LiAlSe2 in I-42d
functional: r2SCAN+rVV10, Reuss's bound at 300 K
Reuss-averaged bulk modulus B$_{R}$ at 300 K (r2SCAN+vdW): 40.2 GPa